First-principles data

[B3LYP-D4/C-PCM] Si–O bond-breaking reaction of the OH⁻ anion with the zirconium silicate cluster Si(OH)3-OZr(OH)3 in water, 3 further explicit waters, etchant at 1 mol/L, associative path (remark: this method missed its lab check; the metal has fewer neighbors than in many solids, so may react far more easily than its film; the metal may hold too few waters; forms with a further bridge, which can be much lower, were left out): increase in Gibbs energy at 25 °C across the pair of points setting the barrier in ωB97M-V = 95.7 kJ/mol
[B3LYP-D4/C-PCM] wet-etch reaction in which aqueous OH⁻ breaks the Ge-Ge bond of germanium modeled as a GeH2(OH)-GeH3 cluster, 3 further explicit waters, etchant at 1 mol/L, associative path (remark: this method missed its lab check; ωB97M-V's barriers for Ge and SiGe are far above those from measured etch rates): increase in Gibbs energy at 25 °C across the pair of points setting the barrier in ωB97M-V = 82.7 kJ/mol
[B3LYP-D4/C-PCM] Ge–Ge bond oxidation by H2O2 in water (GeH(SiH3)2-GeH3 cluster model of SiGe), 3 further explicit waters, etchant at 1 mol/L, one-step oxidation (remark: this method missed its lab check; B3LYP-D4 and ωB97M-V disagree, so the saddle may be misplaced; ωB97M-V's barriers for Ge and SiGe are far above those from measured etch rates): increase in Gibbs energy at 25 °C across the pair of points setting the barrier in ωB97M-V = 148.7 kJ/mol
[B3LYP-D4/C-PCM] the aqueous cleavage of the Si-N bond of SiCl(OH)2-NHSiH3 (a cluster model of nitride with leftover Cl) by HF, 3 further explicit waters, etchant at 1 mol/L, associative path (remark: this method missed its lab check; ωB97M-V's Si-N barriers are far below those from measured etch rates): increase in Gibbs energy at 25 °C across the pair of points setting the barrier in ωB97M-V = 51.1 kJ/mol
[B3LYP-D4/C-PCM] B-O bond breaking by aqueous HCl etchant in a B(OH)2-OSi(OH)3 cluster model of BSG (borosilicate glass), 3 further explicit waters, etchant at 1 mol/L, its parts already together, associative path (remark: this method missed its lab check): increase in Gibbs energy at 25 °C across the pair of points setting the barrier in ωB97M-V = 91.4 kJ/mol
[B3LYP-D4/C-PCM] the aqueous cleavage of the Si-N bond of Si(NH2)2(OH)-NH2 (a cluster model of silicon nitride) by OH⁻, 3 further explicit waters, etchant at 1 mol/L, associative path (remark: this method missed its lab check; ωB97M-V's Si-N barriers are far below those from measured etch rates): increase in Gibbs energy at 25 °C across the pair of points setting the barrier in ωB97M-V = 74.1 kJ/mol
[B3LYP-D4/C-PCM] Si–O bond-breaking reaction of the OH⁻ anion with the tin silicate cluster Si(OH)3-OSn(OH)3 in water, 3 further explicit waters, etchant at 1 mol/L, associative path (remark: this method missed its lab check; the metal has fewer neighbors than in many solids, so may react far more easily than its film; the metal may hold too few waters; forms with a further bridge, which can be much lower, were left out): increase in Gibbs energy at 25 °C across the pair of points setting the barrier in ωB97M-V = 113.0 kJ/mol
[B3LYP-D4/C-PCM] the aqueous cleavage of the Si-O bond of Si(OSiH3)(OH)2-OSiH3 (a cluster model of SiO2) by H3PO4 with H3O⁺, 3 further explicit waters, etchant at 1 mol/L, its parts already together, associative path (remark: this method missed its lab check): increase in Gibbs energy at 25 °C across the pair of points setting the barrier in ωB97M-V = 60.3 kJ/mol
[B3LYP-D4/C-PCM] HF-mediated Ge–O bond scission in the SiGe model cluster GeH2(SiH3)-OH in water, 3 further explicit waters, etchant at 1 mol/L, associative path (remark: this method missed its lab check): increase in Gibbs energy at 25 °C across the pair of points setting the barrier in ωB97M-V = 60.8 kJ/mol
[B3LYP-D4/C-PCM] cleavage of the Si–Si bond in the Si cluster model SiH2(OH)-SiH3 by aqueous HF2⁻, 3 further explicit waters, etchant at 1 mol/L, associative path (remark: this method missed its lab check): increase in Gibbs energy at 25 °C across the pair of points setting the barrier in ωB97M-V = 83.8 kJ/mol
[B3LYP-D4/C-PCM] water attack facilitated by H2SO4(aq) on the SiN_x model cluster Si(NH2)2F-NHSiH3 with rupture of the Si–N bond, 3 further explicit waters, etchant at 1 mol/L, its parts already together, associative path (remark: this method missed its lab check; probably overstates the barrier, as another protonated group would leave first; ωB97M-V's Si-N barriers are far below those from measured etch rates): increase in Gibbs energy at 25 °C across the pair of points setting the barrier in ωB97M-V = 62.1 kJ/mol
[B3LYP-D4/C-PCM] the aqueous cleavage of the Si-O bond of Si(OSiH3)3-OH (a cluster model of SiO2) by water, 3 further explicit waters, in pure water, associative path (remark: this method missed its lab check): increase in Gibbs energy at 25 °C across the pair of points setting the barrier in ωB97M-V = 87.6 kJ/mol